AM05 gives Ag<sub>12</sub>Sn<sub>3</sub>Au [Fmm2] (remark: doubtful: the average over energy may be far from the value at the Fermi level itself, and can even change the other way) a density of states within about 0.4 eV of the Fermi level of 0.291 states/eV per atom. r²SCAN predicts that Y<sub>7</sub>LuC<sub>3</sub>N [R3m] (at 4.5 GPa) has a density of states within about 0.4 eV of the Fermi level of 0.662 states/eV per atom. r²SCAN gives CrPd<sub>2</sub> [P2<sub>1</sub>/m] (biaxial ε<sub>∥</sub> = +1.2%, (001) plane) a density of states within about 0.4 eV of the Fermi level of 0.968 states/eV per atom and a largest spin moment on one atom of 3.414 μB. HSE06 gives Nb<sub>2</sub>MoReS<sub>8</sub> [P3m1] a density of states within about 0.4 eV of the Fermi level of 0.242 states/eV per atom, a spin polarisation near the Fermi level of -16.28 % and a largest spin moment on one atom of 0.589 μB. r²SCAN gives Al5Cd [Pmma] (on the lattice of Al5Zn) a density of states within about 0.4 eV of the Fermi level of 0.335 states/eV per atom. optPBE-vdW gives CoIn<sub>3</sub> [P4<sub>2</sub>/mnm] (+0.75% uniaxial strain parallel to [110]) (remark: doubtful: the average over energy may be far from the value at the Fermi level itself, and can even change the other way) a density of states within about 0.4 eV of the Fermi level of 0.461 states/eV per atom. r2SCAN+D3(BJ)-ATM predicts that ZrTi<sub>3</sub>B<sub>2</sub> [P-1] has a density of states within about 0.4 eV of the Fermi level of 0.681 states/eV per atom. vdW-DF-cx gives Ca<sub>3</sub>W<sub>2</sub>N<sub>6</sub> [I4/mmm] a density of states within about 0.4 eV of the Fermi level of 0.099 states/eV per atom. r2SCAN+SOC predicts that HfScZn<sub>4</sub> [P6<sub>3</sub>mc] has a density of states within about 0.4 eV of the Fermi level of 0.802 states/eV per atom. LDA predicts that WN [Pnma] has a density of states within about 0.4 eV of the Fermi level of 0.407 states/eV per atom. TM gives Pt<sub>5</sub>SSe<sub>4</sub>Te<sub>5</sub> [P3m1] (biaxial ε<sub>∥</sub> = -0.5%, (0001) plane) a density of states within about 0.4 eV of the Fermi level of 0.374 states/eV per atom. PBEsol gives Pd<sub>2</sub>AgCu<sub>3</sub> [I4/mmm] (I4/mmm configuration, 67% heteroatomic pairs) a density of states within about 0.4 eV of the Fermi level of 0.303 states/eV per atom, a shear modulus (Hill average) of 45.20 GPa, a Young's modulus (Hill average) of 124.5 GPa, a highest zone-centre vibration of the computed cell of 232.6 cm⁻¹, an energy relative to the P4/mmm order of -6.496 meV/atom and a Poisson's ratio (Hill average) of 0.377. PBEsol predicts that Y<sub>5</sub>S<sub>6</sub> [C2/m] (under +3.38% shear between [010] and [001]) has a density of states within about 0.4 eV of the Fermi level of 0.346 states/eV per atom, an energy relative to the unstrained cell of 3.853 meV/atom and a shear stress of 1.676 GPa. r²SCAN gives Sr<sub>3</sub>Ru<sub>2</sub>O<sub>7</sub> [I4/mmm] (under +3.6% shear between [110] and [001]) a density of states within about 0.4 eV of the Fermi level of 0.258 states/eV per atom, a spin polarisation near the Fermi level of -82.50 %, a largest spin moment on one atom of 1.251 μB, an energy relative to the unstrained cell of 3.563 meV/atom and a shear stress of 2.414 GPa. r2SCAN+rVV10 predicts that Ta<sub>2</sub>WN<sub>3</sub> [P3] (biaxial ε<sub>∥</sub> = -1.5%, (0001) plane) has a density of states within about 0.4 eV of the Fermi level of 0.388 states/eV per atom. r2SCAN+SOC predicts that ZrTa<sub>2</sub>Fe<sub>3</sub> [P4/mmm] (in the ferromagnetic phase) has a density of states within about 0.4 eV of the Fermi level of 0.668 states/eV per atom, a largest spin moment on one atom of 1.353 μB and a largest orbital moment on one atom, in size of 0.031 μB.